1. CuLa₃S₇Si (P6₃), Bi dopant on a Si site (BiSi), substituted fraction x = 1/4: DFT-r2SCAN a-axis length 10.35 Å, cell parameter along the c axis 5.965 Å, mean dopant–neighbour distance over the 4 closest atoms 2.553 Å, ΔV_atom/V_atom 1.757 %
2. titanium tin oxide Ti₃Sn₅O₁₆ (C2): SevenNet-0 (machine-learned potential) bulk modulus K 170 GPa
3. intermetallic Nb₄W₃ (C2/m): DFT-PBEsol average DOS within approximately ±0.4 eV of the Fermi level 0.784 states/eV per atom
4. zinc-blende beryllium polonide: DD-r2SCANH calculated VBM–CBM gap 2.45 eV
5. gold indium germanide Au₅InGe (P4/mmm), neutral B interstitial (Bᵢ), 28-atom host supercell: DFT-PBEsol average DOS within approximately ±0.4 eV of the Fermi level 0.320 states/eV per atom
6. intermetallic Mg₁₀LaPd₂ (Fmmm), Ba dopant on a La site (BaLa), substituted fraction x = 1/4: BEEF-vdW average DOS within approximately ±0.4 eV of the Fermi level 0.527 states/eV per atom
7. zinc oxide (Pnma), (001) facet, 5.2 Å thick film: DFT-r2SCAN calculated VBM–CBM gap 1.89 eV; vs observed: bulk ZnO (P63mc): band gap 3.2 eV (bulk)
8. boron monoselenide (R3m), isolated sheet, 1-layer-thick film: r2SCAN+D3(BJ) cleavage energy E_cl 0.30 J/m^2
9. Ge₃Si₁₀Sn (R3m), In dopant on a Si site (InSi) (site 7 of 10), substituted fraction x = 1/30: BEEF-vdW average DOS within approximately ±0.4 eV of the Fermi level 0.109 states/eV per atom
10. intermetallic NiAuAgIn₂ (P3m1): DFT-PBEsol average DOS within approximately ±0.2 eV of the Fermi level 0.472 states/eV per atom, modulus of rigidity (Hill average) 25.27 GPa, VRH-averaged elastic modulus E 70.17 GPa, C11 143.5 GPa, C12 104.0 GPa, C13 69.35 GPa
11. Au3Ag7Zn (P3), neutral Ag vacancy (next to 7 Ag, 2 Au and 2 Zn), 33-atom cell: DFT-PBEsol average DOS within approximately ±0.4 eV of the Fermi level 0.259 states/eV per atom
12. TiS2 (I41/amd): DFT-HSE06 calculated electronic gap between occupied and empty levels 0.081 eV
13. BrCsHgI₂ (P2₁/m), (010) facet, 16.8 Å thick film: v2-sregTM ionisation energy 6.14 eV
14. Sr2CuP2O8 (C2/m), (001) surface, 6.3 Å film: PBEsol+DMFT (remark: not the ground state) maximum long-time d-shell magnetic moment in the paramagnetic phase 0.856 μB, max. d-shell μ_inst 0.937 μB
15. chromium palladium antimonide Cr₂Pd₉Sb (P4/mmm), neutral antisite Sb on the Pd sublattice (SbPd) (site 1 of 4), 24-atom host supercell: PBEsol+DMFT maximum long-time d-shell magnetic moment in the paramagnetic phase 4.298 μB, max. d-shell μ_inst 4.392 μB
16. intermetallic Hf₄Ru₃Ir (I4/mmm): r2SCAN+rVV10 average DOS within approximately ±0.2 eV of the Fermi level 0.497 states/eV per atom